Computed values

r2SCAN+rVV10//rev-vdW-DF2 predicts that H₂* → 2 H* on acac-precovered Rh(111) (2.5 acac/nm²) (1.57 nm² cell, acac: acetylacetonate) (remark: the same calculation in rev-vdW-DF2 missed its lab check on clean surfaces' barriers; the slab's lower magnetic state isn't used) has an activation energy (Ea) relative to the adsorbed reactant state of 0.05 eV, a reverse activation energy relative to the separately adsorbed products of 0.26 eV and an apparent activation barrier, referenced to the gas-phase reactant of -0.47 eV.
r2SCAN+rVV10 predicts that the reaction Si-O + H2O → Si-OH + H-O of one molecule with one Si-O bond in glassy CaMgSi₂O₆ (at one 1.61 Å bond picked for a low transition state, with the attacked Si bonded to 4 O, and the leaving O to 1 Si and 3 Ca at angles of 94°, 105° and 136° to the bond, with the molecule beside it, before it reacts) (remark: a learned potential made the glass; other bonds change too) has a Si···O separation of the attacked centre and the leaving atom of 1.61 Å, a Si–O distance (attacked atom to the molecule's O) of 3.31 Å, a distance d(O–H) between the molecule's O and the H being transferred of 1.06 Å and a d(O_leaving–H_transferred) of 1.36 Å.